* SmAlH6 (#166): HSE06+D3 ρ_calc 4.49 g/cc, formation energy with respect to competing phases 0 meV/atom
* AlSb3O6 (#36): r²SCANh calculated VBM–CBM gap 4.19 eV